r2SCAN predicts that Mn2Au6In [C2/m] has a formation energy of -0.23 eV/atom.

r2SCAN+U predicts that Sr2CoTiO6 [P4/mmm] has a formation energy of -2.65 eV/atom.

r2SCAN+rVV10 predicts that Sc4SnTe3 [I4/mmm] has a formation energy of -1.20 eV/atom.

r2SCAN predicts that Ti5Ru6In [Immm] has a formation energy of -0.72 eV/atom.

r2SCAN predicts that V2WRh5 [Pbam] has a formation energy of -0.32 eV/atom.

r2SCAN predicts that Sc6IrGa5 [Cmmm] has a formation energy of -0.72 eV/atom.

r2SCAN predicts that Na3Y2MnSe6 [C2/m] has a formation energy of -1.62 eV/atom.

r2SCAN gives LuPu2O4 [Fd-3m] a formation energy of -3.22 eV/atom.

r2SCAN predicts that LaCo2Zn [R-3m] has a formation energy of -0.08 eV/atom.

r2SCAN gives Y2Mg3Ga2 [C2/m] a formation energy of -0.41 eV/atom.

r2SCAN+rVV10 predicts that Sr3CaLa2Te6 [C2/m] has a formation energy of -1.92 eV/atom.

r2SCAN+rVV10 gives CdRuCl6 [C2/m] a formation energy of -0.95 eV/atom.

r2SCAN+rVV10 gives C14H12O3 [P-1] a formation energy of -0.21 eV/atom.

r2SCAN predicts that LaSeS [P21/c] has a formation energy of -2.10 eV/atom.

r2SCAN predicts that TaFe6P4 [P-6m2] has a formation energy of -0.37 eV/atom.

r2SCAN gives La2Rh5Ga4 [Fmmm] a formation energy of -0.85 eV/atom.

r2SCAN+rVV10 predicts that BSe2 [P2_1/c] has a formation energy of -0.17 eV/atom.

r2SCAN+rVV10 predicts that anti-Th3P4-type Y4Sb3 has a formation energy of -1.21 eV/atom.

r2SCAN gives Na2MgRhF8 [Cmmm] a formation energy of -2.67 eV/atom.

r2SCAN predicts that ScNi12Sn3 [P4/mmm] has a formation energy of -0.19 eV/atom.

r2SCAN+rVV10 predicts that KTlPb2Cl8 [P2/m] has a formation energy of -1.38 eV/atom.

r2SCAN predicts that Ca10Pt7Si3 [P6_3/mcm] has a formation energy of -1.00 eV/atom.

r2SCAN gives Pd2ZnAl2 [P4/mbm] a formation energy of -0.66 eV/atom.

r2SCAN gives Rb3TlZn2F8 [P-3m1] a formation energy of -2.59 eV/atom.

r2SCAN predicts that CoPd5Cu4 [P4/mmm] has a formation energy of -0.09 eV/atom.

r2SCAN+U+rVV10 gives TlMgMnBr5 [C2/c] a formation energy of -1.29 eV/atom.

r2SCAN predicts that Li7NpSe6 [R3] has a formation energy of -1.37 eV/atom.

r2SCAN+U gives CaMn3O6 [Cmc21] a formation energy of -2.19 eV/atom.

r2SCAN predicts that Ba2AgSi3 [Fmmm] has a formation energy of -0.52 eV/atom.

r2SCAN+rVV10 gives Na2CePuTe4 [P2/m] a formation energy of -1.47 eV/atom.

r2SCAN gives LaAg8Se6 [R-3] a formation energy of -0.43 eV/atom.

r2SCAN predicts that ZrCoCu [Cmcm] has a formation energy of -0.16 eV/atom.